Computed values

Compound; Space group; Method; Remark; Result
potassium lithium selenide (KLiSe2); P6_3/mmc, no. 194; LDA; doubtful: it includes the strain energy of another functional's geometry; formation energy from the elements -0.9 eV per atom
Cd4SeTe3; P3m1, no. 156; RPBE; -; volume per atom 37 A^3/atom